Simulation summary

According to hybrid DFT (HSE06), Ti₂PdNiZn₂In₂ (No. 115) (at the lattice parameters of Zr₂PdNiZn₂In₂) has a density of states within about 0.2 eV of the Fermi level of 0.390 states/eV per atom.
According to HSE12, the Rh-Cu-Al compound RhCuAl₄ (No. 166) has a density of states within about 0.2 eV of the Fermi level of 0.300 states/eV per atom.
At the rMS-RPBEl level, the Pt-Ni-Ga compound PtNi₂Ga (No. 119) shows a density of states within about 0.2 eV of the Fermi level of 0.957 states/eV per atom, a mean Fermi velocity of 2.667 10⁵ m/s, a spin polarisation near the Fermi level of -66.42 % and a largest spin moment on one atom of 0.573 μB.
According to rVV10, WRuN (tungsten ruthenium nitride) (No. 10) has a density of states within about 0.2 eV of the Fermi level of 0.519 states/eV per atom.
At the DFT (LDA) level, the Hf-Ag-Ni-Cu compound HfAgNiCu (No. 47) (at the lattice parameters of HfRhNiCu) shows a density of states within about 0.2 eV of the Fermi level of 1.201 states/eV per atom, a mean Fermi velocity of 2.575 10⁵ m/s and a largest spin moment on one atom of 0.000 μB.
At the BLYP level, Ti₆InSb₂ (titanium indium antimonide) (No. 189) shows a density of states within about 0.2 eV of the Fermi level of 0.603 states/eV per atom.
At the r2SCAN+rVV10 level, YNiHgGe₂ (yttrium nickel mercury germanide) (No. 119) shows a density of states within about 0.2 eV of the Fermi level of 0.240 states/eV per atom.
At the optB86b-vdW level, Ag₂In₂Se₃S (No. 6) (uniaxial strain ∥ [010]: -1%) shows a density of states within about 0.2 eV of the Fermi level of 0.060 states/eV per atom.